## surface reaction BHN(CH3)2_ads → BN(CH3)2_ads + H_ads on single-crystal Mo(111)
harmonic transition-state theory on rev-vdW-DF2 results
remark: this method missed its lab check on barriers
log10 of the forward rate constant in s⁻¹ at 200 °C: 11.5
log10 of the forward rate constant in s⁻¹ at 300 °C: 11.8
log10 of the forward rate constant in s⁻¹ at 400 °C: 12.0
log10(k_rev/s⁻¹) at 300 °C, per site at unit coverages: 10.0

## the reaction BHOC(CF3)(CHC(CF3)(O))* → BOC(CF3)(CHC(CF3)(O))* + H* on Rh(211)
harmonic transition-state theory on rev-vdW-DF2 results
remark: this method missed its lab check on barriers
log10 of the forward rate constant in s⁻¹ at 200 °C: 12.0
log10 of the forward rate constant in s⁻¹ at 300 °C: 12.2
log10 of the forward rate constant in s⁻¹ at 400 °C: 12.4
log10(k_rev/s⁻¹) at 300 °C, per site at unit coverages: 5.6

## *SiBr2I2 → *SiBrI2 + *Br on C54-TiSi2(111) (Si-terminated)
harmonic transition-state theory on r²SCAN+rVV10//rev-vdW-DF2 results
remark: the same calculation in rev-vdW-DF2 missed its lab check on barriers; the path may rise further; only an estimate, as no saddle converged; further bonds break past the saddle
log10 of the forward rate constant in s⁻¹ at 200 °C: 7.3
log10 of the forward rate constant in s⁻¹ at 300 °C: 8.3
log10 of the forward rate constant in s⁻¹ at 400 °C: 9.0
log10(k_rev/s⁻¹) at 300 °C, per site at unit coverages: -1.2
log10 of the fraction of gas-phase collisions with the surface that lead to reaction at 300 °C: -4.0

## SiHCl3* → SiCl3* + H* on Cl-precovered, Si-terminated CoSi2(111) (9.0 Cl/nm²), in-plane cell area 1.12 nm²
harmonic transition-state theory on RPBE//rev-vdW-DF2 results
remark: the surface itself rearranges; the barrier may be too high, as the path starts above the reactants' lowest state; the layer rearranges into a higher form than its reference, and a lower one may exist; may include a further rebuilding of the surface; may be too fast, as any rise to the separated fragments isn't counted; the reactant is unbound in this method, so this means little
log10 of the forward rate constant in s⁻¹ at 200 °C: -34.2
log10 of the forward rate constant in s⁻¹ at 300 °C: -26.2
log10 of the forward rate constant in s⁻¹ at 400 °C: -20.6

## cyclo[CH(SiI2)CHCHCHCH]* → cyclo[CH(SiI)CHCHCHCH]* + I* on Si-terminated tetragonal MoSi2(112)
harmonic transition-state theory on r²SCAN+rVV10//rev-vdW-DF2 results
remark: the same calculation in rev-vdW-DF2 missed its lab check on barriers; the surface itself rearranges
log10 of the forward rate constant in s⁻¹ at 200 °C: 7.1
log10 of the forward rate constant in s⁻¹ at 300 °C: 8.0
log10 of the forward rate constant in s⁻¹ at 400 °C: 8.7
log10(k_rev/s⁻¹) at 300 °C, per site at unit coverages: 4.7

## the reaction Al(N(CH3)2)2* + Ti(CH3)Cl3* → Al(N(CH3)2)2Cl* + Ti(CH3)Cl2* on Al-terminated γ-TiAl(110)
harmonic transition-state theory on rev-vdW-DF2 results
remark: this method missed its lab check on barriers; close to its periodic image, so may depend on the cell's size; a lower minimum lies just before the saddle
log10(kf/s⁻¹) at 200 °C, per site at unit coverages: 7.3
log10(kf/s⁻¹) at 300 °C, per site at unit coverages: 8.4
log10(kf/s⁻¹) at 400 °C, per site at unit coverages: 9.1

## the reaction Ru(tmm)* + O* → Ru(CH2C(CH)CH2)* + OH* on Ru(0001), tmm: trimethylenemethane
harmonic transition-state theory on RPBE//rev-vdW-DF2 results
log10(kf/s⁻¹) at 200 °C, per site at unit coverages: -1.7
log10(kf/s⁻¹) at 300 °C, per site at unit coverages: 0.9
log10(kf/s⁻¹) at 400 °C, per site at unit coverages: 2.7
log10(k_rev/s⁻¹) at 300 °C, per site at unit coverages: 3.5

## reaction W(cyclo[CCHCHCHCHCH])(C6H6)* → W(C6H6)* + cyclo[CCHCHCHCHCH]* on Si-terminated tetragonal WSi2(112)
harmonic transition-state theory on rev-vdW-DF2 results
remark: this method missed its lab check on barriers
log10 of the forward rate constant in s⁻¹ at 200 °C: 10.3
log10 of the forward rate constant in s⁻¹ at 300 °C: 10.8
log10 of the forward rate constant in s⁻¹ at 400 °C: 11.2
log10(k_rev/s⁻¹) at 300 °C, per site at unit coverages: -3.8